Simulation summary

LaCoC (P4_2/mmc, tetragonal) by DFT (PBE) -> net magnetization 0.00 μB per atom
K2NiO2 (Immm) by DFT (PBE) -> ΔE_f -1.08 eV atom⁻¹